Computed values

Within DFT (PBEsol), CaMg<sub>5</sub>AlGa in C2/c, monoclinic is found to have a mean distance from Ga to its 9 nearest neighbours of 2.917 Å and a mean distance from Al to its 9 nearest neighbours of 2.937 Å.